Computed values

With PBEsol, we obtain for cleavage along a (0001) plane decorated with H interstitials in cobalt (P63/mmc) (9.56 H per nm² or 1 per 2 primitive cells of the plane, neutral cell, cut between atomic planes 1.98 Å apart, with H in the crystal before cleaving) a Bader charge of H of -0.26 e, a shortest H-Co distance of 1.775 Å, a magnetic moment of H of 0.02 μB and an expansion normal to the sheet of 0.09 Å.
With LAK on r²SCAN geometries, we obtain for a Ga atom (bonded to 5 O; 3.10 Å from the defect) at interstitial H (charge -1; as H on metal; nearest metals Ga at 1.5 Å, Ga at 2.7 Å, In at 2.8 Å, Ga at 3.0 Å and Ga at 3.0 Å) in amorphous oxide with a metal composition of In:Ga:Zn = 1:2:1 (remark: such values missed their lab check; a learned potential made the glass; usually not the lowest form at this charge; includes a lasting rearrangement of the glass) a quadrupole coupling C_Q of ⁷¹Ga of -8.7 MHz.
Calculations on F⁺ fragment ion production via e⁻ + HfF3(OH) → HfF2(OH) + F⁺ + 2e⁻ in the gas phase with CCSD(T)//ωB97X-D3(BJ) (remark: not checked against measurements) yield a thermochemical threshold energy at 0 K of 24.28 eV.
Calculations on an isolated pair of neutral Mg and In atoms (lowest electronic state found, head-on collision, by centre-of-mass energy) with scalar-relativistic ωB97M-V (remark: not checked against measurements) yield a distance of closest approach (at 1000 eV) of 0.520 Å and a distance of closest approach (at 3000 eV) of 0.3498 Å.
With r2SCAN, we obtain for vacancy-assisted Si migration in titanium mononitride (Fm-3m) (on Ti's site, paired with a vacancy of Ti, rich limits set by the pure elements or spontaneous vacancies, ignoring other compounds) (remark: this method missed its lab check; diffusion in real samples may be far faster) an activation energy of diffusion with equilibrium vacancies (Ti-rich) of 5.54 eV and an activation energy of diffusion with equilibrium vacancies (N-rich) of 3.32 eV.
Calculations on a regular Si-Si bond near the interface of SiO2 on Si0.5Ge0.5(001) strained to Si (1.6 Å into the Si0.5Ge0.5 from interface 1, total charge 0, reaction: Si-Si + HF → Si-F + H-Si) with r²SCAN + harmonic transition-state theory (remark: one path at one site in one model; only H's modes are counted; no tunnelling; not checked against measurements) yield a kinetic isotope effect on the forward rate, hydrogen over deuterium (at 125 °C) of 3.8 and a kinetic isotope effect on the forward rate, hydrogen over deuterium (at 400 °C) of 2.4.
Calculations on a 5-atom Ag cluster on bare GaAs(110) (lowest flat-lying form) with r²SCAN+rVV10 (remark: the flat form isn't level) yield a shortest Ag-Ag distance within the cluster of 2.70 Å, a shortest distance to a surface Ga atom of 2.54 Å, a net Bader charge on the cluster of 0.28 e, a net Hirshfeld spin moment on the cluster of 0.2 μB and an adhesion energy against the free cluster frozen in this shape (positive if bound) of 6.75 eV.
Calculations on NiMoP (P-62m) (r2SCAN structure) with PBEsol yield a mean Fermi velocity of 2.30 ×10⁵ m/s.